HSE06 on r2SCAN geometries gives an In atom (neighbours O at 2.05, 2.09, 2.10, 2.20 and 2.23 Å; nearest metal Ga at 3.07 Å; 3.52 Å from the defect) at interstitial H (charge 0; as H on metal; nearest metals Zn at 1.7 Å, Zn at 1.7 Å, Ga at 3.0 Å, Zn at 3.3 Å and In at 3.4 Å) in amorphous InGaZnO4 with a low mass density of 5.53 g cm⁻³ (remark: a learned potential made the glass; the structure isn't a minimum in HSE06; this form is never the stable one in HSE06) a s-like net spin within the atom's PAW radius of -0.001 electrons, a p-orbital spin population in the atom's PAW sphere of -0.001 electrons and a d component of the site-projected spin magnetisation (PAW sphere) of 0.000 electrons.